First-principles data

DD-RSH-CAM with spin-orbit coupling gives S4SiZn2 (space group I-42m) a computed Eg^dir − Eg (DD-RSH-CAM) of 0.26 eV.
hybrid DFT (HSE06) predicts that O5Pb3Si (space group P21) has a computed minimum vertical gap between the valence and conduction bands of 3.31 eV, a computed band-gap energy (incl. SOC) of 2.99 eV, a calculated density of 7.92 g cm⁻³ and a formation energy with respect to competing phases of 13 meV atom⁻¹.